optB88-vdW//r²SCAN+rVV10 predicts that an inhibitor layer of imidazole (bound by imidazole → C3H3N2* + ½ H2) on clean Ru(0001) (lateral cell area: 1.57 nm²) (remark: r2SCAN+rVV10 missed its lab check on layers' densities and losses; this form may be reached only by further steps) has an areal density at saturation (limit: no sites left, or further molecules bound more than 1.5 eV less strongly than the first) of 4.4 molecules per nm². transition-state theory on r²SCAN+rVV10 gives tetrakis(ethylmethylamido)hafnium adsorbed on α-cristobalite SiO2(101) slab with 4.9 Si-H terminations per nm² of surface (lateral cell area: 1.63 nm²) (remark: not checked against measurements) a log10 of the rate coefficient for molecular desorption in s⁻¹ at 150 °C of 12.0. transition-state theory on rev-vdW-DF2//r²SCAN+rVV10 gives the reaction Ru(EtCp)(NC4H4) → C11H12NRu* + H* (by C-H scission, on the surface's metal atoms; Ru(EtCp)(NC4H4) = (ethylcyclopentadienyl)(pyrrolyl)ruthenium) at a full inhibitor layer of bis(dimethylamino)dimethylsilane (bound by SiMe2(NMe2)2 → SiC4H12N* + C2H6N*; 1.1 per nm²) on clean TiN (100) facet (in-plane cell area 1.78 nm², pressure of the gas 10 Pa) (remark: not checked against measurements; an unconfirmed saddle; its electronic state is in doubt; with estimated vibrations) an Arrhenius parameter Ea for the rate constant from the adsorbed state at 250 °C of 1.68 eV and a log10 of the rate constant from the adsorbed state in s⁻¹ at 250 °C of -3.1. rev-vdW-DF2//r²SCAN+rVV10 gives the reaction Mo(NtBu)2(NMe2)2 → Mo(NtBu)2(NMe2)* + NMe2* (Mo(NtBu)2(NMe2)2 = bis(tert-butylimido)bis(dimethylamido)molybdenum) at a full inhibitor layer of aniline (bound by aniline → C6H6N* + ½ H2; 2.7 per nm²), less one molecule per cell, on clean W(110) (lateral cell area: 1.48 nm²) (remark: not checked against measurements) a reaction energy from the separated reactants to the adsorbed products of -1.09 eV. transition-state theory on optB88-vdW//r²SCAN+rVV10 predicts that the reaction SiH3(NSi2H6) → SiH2(NSi2H6)* + H* at a full inhibitor layer of aniline (bound by aniline → C6H6N* + ½ H2; 5.4 per nm²), less one molecule per cell, on clean Cu(111) (in-plane cell area 1.48 nm², pressure of the gas 10 Pa) (remark: not checked against measurements; an unconfirmed saddle; the top may be a constrained point on the way into the layer; with estimated vibrations) has an Arrhenius parameter Ea for the rate constant from the adsorbed state at 250 °C of 0.84 eV, a log10 of the rate constant from the adsorbed state in s⁻¹ at 250 °C of 1.8, a log10(k_−1/s⁻¹) for the reverse step at 250 °C of 9.0 and a log10 of the reaction probability per impingement at T = 250 °C of -10.4. transition-state theory on optB88-vdW//r²SCAN+rVV10 gives H2O adsorbed on a full inhibitor layer of butanoic acid (bound by nPrCOOH + NH2* → C4H7O2* + NH3; 4.3 per nm²) on amorphous Si3N4 with 4.3 NH2 and 4.3 NH per nm² (1.16 nm² cell) (remark: r2SCAN+rVV10 missed its lab check on layers' densities and losses; one patch of a glass that a learned potential made; the slab has a lower form) an Arrhenius parameter Ea of molecular desorption at 250 °C of 0.52 eV, a log10 of the rate coefficient for molecular desorption in s⁻¹ at 150 °C of 9.7, a log10 of the rate coefficient for molecular desorption in s⁻¹ at 250 °C of 10.9, a log10 of the rate coefficient for molecular desorption in s⁻¹ at 350 °C of 11.7 and a log10 of the rate coefficient for molecular desorption in s⁻¹ at 450 °C of 12.3. optB88-vdW//r²SCAN+rVV10 gives the reaction MoO2Cl2 → MoO2Cl(H)* + Cl* (addition of the surface's O-H to its oxo ligand, with what it took from the surface in brackets, in which further bonds part too) on aminated m-HfO2(001) with 3.8 bridging NH2/nm² and 3.8 bridging OH/nm² (lateral cell area: 1.06 nm²) (remark: not checked against measurements; other bonds change too; the slab has a lower form) a reaction energy from the separated reactants to the adsorbed products of -1.56 eV. r²SCAN+rVV10 predicts that the reaction O-H* + MoCl5 → O-MoCl4* + HCl at a full inhibitor layer of trimethoxy(phenyl)silane (bound by SiPh(OMe)3 + H* → SiC8H11O2* + CH4O; 1.8 per nm²), less one molecule per cell, on amorphous Al2O3 with 7.2 OH per nm² (1.11 nm² cell) (remark: one patch of a glass that a learned potential made; the slab has a lower form) has a H–Cl distance between the reacting atoms in the transition state of 1.49 Å, a Mo–O distance between the reacting atoms in the transition state of 1.88 Å, an O–H distance between the reacting atoms in the transition state of 1.29 Å and a Mo–Cl distance between the reacting atoms in the transition state of 2.84 Å. optB88-vdW//r²SCAN+rVV10 predicts that the reaction C6H9* + H2O → hexyne + OH* at a full inhibitor layer of 3-hexyne (bound by hexyne → C6H9* + H*; 2.6 per nm²) on bare (001) face of TiSi2 in the C54 structure (Strukturbericht notation) (lateral cell area: 1.57 nm²) (remark: r2SCAN+rVV10 missed its lab check on layers' densities and losses; the slab has a lower form) has a reaction barrier from the adsorbed state of 0.30 eV, an ETS − E(separated reactants) of 0.04 eV, a highest barrier measured from an on-path minimum of 0.71 eV, a reaction energy from the separated reactants to the adsorbed products of -0.78 eV, an overall energy change of reaction from isolated reactants to isolated products of 0.94 eV and a reaction energy from the separated reactants to the separated products, with the surface annealed of 0.66 eV.